Calculated properties

formula  symmetry  functional  V/N [A^3/atom]
KIrSe2  P-3m1  TM  23